First-principles data

Calculations on an O-for-N substitution (O_N) in Mo1 N2 Zr1 (P-6m2, #187) (1 in 18) with DFT-LDA yield a mean density of states in a window of roughly ±0.4 eV centred on E_F of 0.533 states/eV per atom.